Calculated properties

LDA on r2SCAN+rVV10 geometries run on Pca2_1 ZrO2 (001) slab in vacuum (8 cation layers), 2 × (2 F in place of one O) on each side of the 27 Å² cell, polar c-axis, sides named by the as-cut polarization direction (remark: not checked against measurements; the film left that phase as it relaxed, and what it became depends on the search; rough, as the bare film leaves this phase) finished: E(products) − E(reactants) per O replaced by 2 F when the clean slab reacts with HF and liberates H2O = -2.883 eV
one-shot HSE06 on r2SCAN+rVV10 orbitals and geometries run on Pca2_1 HfO2 (011) slab in vacuum (8 cation layers), P ∥ c, 4 H2O(ads) per face and 1 H⁺ transferred (+ face → − face) per 37 Å² cell (remark: not checked against measurements; rough, as the bare film leaves this phase) finished: ΔE per cell for H2O uptake by the bare film (ΔE < 0 is favorable) = -7.388 eV
one-shot HSE06 on r2SCAN+rVV10 orbitals and geometries run on Pca2_1 Hf0.5Zr0.5O2 (011) slab in vacuum (8 cation layers), polar axis c, Hf and Zr in alternate planes, at -3% biaxial strain, with 1 × (OH⁻ added on the positive face and H⁺ added on the negative face) per 35 Å² cell (remark: not checked against measurements; rough, as the bare film leaves this phase) finished: ΔE_rxn per pair of charges added to the faces (clean-slab reference, H2O consumed, exothermic if negative) = -0.384 eV
r2SCAN on r2SCAN+rVV10 geometries run on substrate-free film of 4 cation layers cut parallel to (0001) from a wurtzite-type AlN crystal (P63mc), 2×2 cell (33 Å²), adsorbed ion pairs at 3 per cell, F⁻ on the positive face, H⁺ on the negative face (remark: not checked against measurements; rough, as the bare film leaves this phase) finished: ΔE_rxn per pair of charges added to the faces (clean-slab reference, HF consumed, exothermic if negative) = -3.355 eV
r2SCAN+rVV10 run on a free-standing (0001) film of 2 cation layers cut from wurtzite (P63mc) GaN, 2×2 cell, with 1 × (N³⁻ added on the positive face and N³⁻ taken off on the negative face) per 35 Å² cell, faces named by its polarization as cut (remark: not checked against measurements; the film left that phase as it relaxed, and what it became depends on the search; the phase may yet survive in DFT; rough, as the bare film leaves this phase) finished: reaction energy per pair of charges placed on the surfaces, relative to the clean slab (negative if favourable) = 4.374 eV